Computed values

| Compound | Space group | Case | Functional | Remark | Result |
|---|---|---|---|---|---|
| Sn7S6Te | R-3m, no. 166 | - | PET-MAD-S 1.6 (machine-learned potential) | - | ΔH_f -0.39 eV/atom |
| Fe3Ir | Immm, no. 71 | - | MACE-MPA-0 (machine-learned potential) | - | incompressibility 198 GPa |
| Ta3Fe5 | R32, no. 155 | - | r2SCAN | - | ρ_calc 12.27 g/cm3; mean nearest-neighbor separation 2.460 Å; unit cell dimension a 6.722 Å; cell length c 8.533 Å; average first-shell bond length around the Fe site 2.755 Å |
| AuInS2 | Pna21 | - | PBEsol | - | volume 23.7 Å³/atom |
| Mg2MnIBr5 | Cm | spins ferromagnetic | r2SCAN+rVV10 | - | volume 28.0 Å³/atom |
| ordered In0.25Al0.75P | Amm2, no. 38 | - | r2SCAN0 | - | calculated energy gap 2.93 eV |
| Ti2CoSi2 | P4/mbm, no. 127 | - | SevenNet-0 (machine-learned potential) | - | elastic stiffness constant C44 79.25 GPa; VRH Poisson's ratio 0.321; polycrystalline longitudinal elastic wave velocity v_l 6.998 km/s; isotropic aggregate V_S 3.590 km/s; θ_D^el 500.9 K |
| Ni5Sn | C2/m | - | PBEsol+DMFT | - | calculated energy gap 0.00 eV |
| TaCu3Al | Cmcm, no. 63 | - | EAM (force field) | doubtful: it relaxed to a cell whose proportions differ from the given one's by over 8% | lowest zone-centre optic mode frequency (negative when imaginary) -55.97 cm⁻¹ |
| YPd2In3 | P6/mmm | - | r2SCAN | - | average DOS within approximately ±0.2 eV of the Fermi level 0.395 states/eV per atom |
| La3RuSn | Pm-3m, no. 221 | external pressure of 4 GPa | HSE12s | - | calculated energy gap 0.00 eV |
| La2YCu3O6 | C2/m, no. 12 | - | r2SCAN | - | ΔH_f -2.57 eV/atom |
| LaCmBr3Cl3 | P-6, no. 174 | uniaxially strained by +1.5% along [11-20] | HSE06 | - | max. atomic spin moment m_s 6.788 μB |
| MnAu9Pt2 | P4/mmm, no. 123 | - | PET-OMat-S (machine-learned potential) | - | incompressibility 147 GPa |
| AgAuSrO2 | C2/c | - | r2SCAN | - | ρ_calc 7.978 g/cm3; mean nearest-neighbor separation 2.128 Å; unit cell dimension a 8.455 Å; b 8.205 Å; cell length c 6.605 Å; lattice angle β of the conventional cell 129.5 ° |
| W2Rh2CoAl5 | P1, no. 1 | P1 configuration | optPBE-vdW | doubtful: it includes the strain energy of another functional's geometry | ΔH_f -0.46 eV/atom |
| Zr2Au4Cd3 | P-3m1, no. 164 | - | HSEsol | - | volume 18.8 Å³/atom |
| ullmannite-type IrBiS | - | uniaxially strained by -3.6% along [001] | r2SCAN | - | strain energy per atom 20.63 meV/atom; uniaxial tensile stress (negative in compression) -9.400 GPa |
| SrVB4 | P6/mmm | - | PBEsol | - | average DOS within approximately ±0.2 eV of the Fermi level 0.373 states/eV per atom |
| GaAl4N5 | I4/m | -1.5% uniaxial strain along [100] | HSE06 | - | volume 8.4 Å³/atom |
| Ge2Bi2S2Te3 | R3m | +1.6% biaxial strain in the (0001) plane | r2SCAN+rVV10 | - | conduction-band effective mass 0.23 m_0 |
| Rb2LiNiF6 | Fm-3m, no. 225 | ferromagnetic (111) planes stacked antiferromagnetically | PBEsol | - | ρ_calc 4.410 g/cm3; mean nearest-neighbor separation 2.112 Å |
| CsAlTe2 | Immm, no. 71 | - | DSH | - | calculated energy gap 3.08 eV |
| VMnCo6 | P-6m2, no. 187 | - | PET-OMat-S (machine-learned potential) | - | lowest zone-centre optic mode frequency (negative when imaginary) 145.2 cm⁻¹ |
| Ga2B4N3As3 | Amm2 | - | r2SCAN+D3(BJ) | - | conduction-band effective mass 0.46 m_0 |
| Ga2AlB2As5 | R3m, no. 160 | 30% unlike-species pairs, R3m ordering | r2SCAN | - | conduction-band effective mass 0.23 m_0 |
| ZrPdHg2 | P4/mmm, no. 123 | - | AM05 | doubtful | mean Fermi velocity ⟨v_F⟩ 3.687 10⁵ m/s |
| NiZnSi6N6 | Fm-3m, no. 225 | - | B3PW91 | - | calculated energy gap 1.73 eV |
| In2Si7 | P-31m, no. 162 | - | PBEsol | - | average DOS within approximately ±0.2 eV of the Fermi level 0.394 states/eV per atom |
| Na2H11PO8 | Pmn21, no. 31 | uniaxially strained by -1.5% along [100] | r2SCAN+D3(BJ) | - | strain energy per atom 0.282 meV/atom; uniaxial tensile stress (negative in compression) -0.653 GPa |
| Zr5Ru4In | P4/mmm, no. 123 | uniaxially strained by +2.4% along [100] | PBEsol | - | strain energy per atom 7.499 meV/atom; uniaxial tensile stress (negative in compression) 5.314 GPa |
| TaNb2Mo3 | I4/mmm | I4/mmm order with 56% unlike pairs | r2SCAN+SOC | doubtful: it includes the strain energy of another functional's geometry | ΔH_f -0.16 eV/atom |